With transition-state theory on rev-vdW-DF2//r2SCAN+rVV10, we obtain for the reaction C-H* + RuO4 → C-(RuO4·H)* on low-cristobalite SiO2(101) carrying 4.9 surface-bound OCH3 species per nm² (at a gas pressure of 10 Pa, in a 1.63 nm² simulation cell) (remark: this method missed its lab check on sticking probabilities) an activation energy for reaction out of the adsorbed state from the Arrhenius equation at 250 °C of 0.78 eV, a log10 of the forward rate constant from the adsorbed state (s⁻¹) at 250 °C of 3.5, a common logarithm of the rate coefficient for the reverse process (per second) at 250 °C of -3.6 and a log10 of the reactive sticking coefficient at 250 °C of -9.7.
Calculations on the reaction [C8H20NSi]* + HfCl4 → Cl* + [C8H20NSi]HfCl3* at a full inhibitor layer of (tert-butyl)(dimethylamino)dimethylsilane (bound by SiMe2(tBu)(NMe2) → SiC8H20N* + ½ H2; 2.0 per nm²) on bare (110) face of tungsten (simulation cell cross-section 1.48 nm²) with r2SCAN+rVV10 (remark: not checked against measurements; an unconfirmed saddle) yield a transition-state energy referenced to the reactants at infinite separation of 0.52 eV and an E_TS − E_IS, with the adsorbed state as initial state (IS) of 1.00 eV.
Calculations on the reaction Hf(NMe2)4 → Hf(NMe2)3* + NMe2* (Hf(NMe2)4 = tetrakis(dimethylamido)hafnium) at a full inhibitor layer of (dimethylamino)trimethylsilane (bound by SiMe3(NMe2) + H* → SiC3H9* + C2H7N; 3.1 per nm²) on hydroxyl-covered (-111) face of monoclinic-phase HfO2 with 2.3 singly coordinated and 2.3 bridging OH species per nm² (at a gas pressure of 10 Pa, in a 1.31 nm² simulation cell) with transition-state theory on HSE06-D3(BJ)//r2SCAN+rVV10 (remark: not checked against measurements; from a constrained structure, not a true saddle; the final products' energy is unknown; with estimated vibrations) yield a log10(r_net / s⁻¹) per site at 150 °C, competing reactions neglected of -57.3, a log10(r_net / s⁻¹) per site at 250 °C, competing reactions neglected of -48.0 and a log10(r_net / s⁻¹) per site at 350 °C, competing reactions neglected of -41.7.
With transition-state theory on optB88-vdW//r2SCAN+rVV10, we obtain for the reaction [C11H19O2]* + Ru(EtCp)2 → EtCp* + [C11H19O2]Ru(EtCp)* (Ru(EtCp)2 = bis(ethylcyclopentadienyl)ruthenium) at a full inhibitor layer of 2,2,6,6-tetramethyl-3,5-heptanedione (enol) (bound by Hthd → C11H19O2* + ½ H2; 1.7 per nm²), less one molecule per cell, on bare TiN(100) (1.78 nm² cell, gas at 10 Pa) (remark: not checked against measurements; from a constrained structure, not a true saddle; its electronic state is in doubt; the final products' energy is unknown; with estimated vibrations) a log10(r_net / s⁻¹) per site at 150 °C, competing reactions neglected of -51.7, a log10(r_net / s⁻¹) per site at 250 °C, competing reactions neglected of -39.7 and a log10(r_net / s⁻¹) per site at 350 °C, competing reactions neglected of -33.3.
With RPBE//r2SCAN+rVV10, we obtain for the reaction CH3O3S* + H2 → MeSO3H + H* at a full inhibitor layer of methanesulfonic acid (bound by MeSO3H → CH3SO3* + ½ H2; 5.9 per nm²) on bare Mo(110) (1.54 nm² cell) (remark: r2SCAN+rVV10 missed its lab check on layers' densities and losses) a reaction energy with the products still adsorbed, referenced to the separated reactants of 0.08 eV, a ΔE_rxn (separated reactants → separated products) of -0.18 eV and an energy cost of desorbing the volatile by-product of -0.25 eV.
Calculations on the reaction C6H15O3Si* → C6H14O3Si + H* at a full inhibitor layer of trimethoxy(propyl)silane (bound by Si(nPr)(OMe)3 → SiC6H15O3* + ½ H2; 1.9 per nm²) on bare (0001) face of ruthenium (simulation cell cross-section 1.57 nm²) with transition-state theory on r2SCAN+rVV10 (remark: this method missed its lab check on layers' densities and losses) yield a base-10 logarithm of the product desorption rate constant in s⁻¹ at 250 °C of 1.1.
With transition-state theory on rev-vdW-DF2//r2SCAN+rVV10, we obtain for the reaction [C4H7O2]* + HfCl4 → Cl* + [C4H7O2]HfCl3* at a full inhibitor layer of butanoic acid (bound by nPrCOOH → C4H7O2* + ½ H2; 6.1 per nm²) on bare (111) face of copper (at a gas pressure of 10 Pa, in a 1.48 nm² simulation cell) (remark: not checked against measurements; from a constrained structure, not a true saddle; the top may be a constrained point on the way into the layer; with estimated vibrations) an activation energy for reaction out of the adsorbed state from the Arrhenius equation at 250 °C of 1.89 eV, a log10 of the forward rate constant from the adsorbed state (s⁻¹) at 250 °C of -5.5, a common logarithm of the rate coefficient for the reverse process (per second) at 250 °C of 2.0 and a log10 of the forward turnover frequency in s⁻¹ at 250 °C, neglecting the reverse reaction of -15.7.
Calculations on the reaction N-H* + Mo(PhEt)2 → N-Mo(PhEt)(PhEt·H)* (Mo(PhEt)2 = bis(ethylbenzene)molybdenum) on β-Si3N4(0001) with 6.0 OH and 6.0 NH per nm² (1.50 nm² cell, gas at 10 Pa) with transition-state theory on rev-vdW-DF2//r2SCAN+rVV10 (remark: this method missed its lab check on sticking probabilities; a lower path may exist; a structure isn't fully relaxed; its electronic state is in doubt; the slab has a lower form; with estimated vibrations) yield a log10 of the forward rate constant from the adsorbed state (s⁻¹) at 250 °C of -34.7.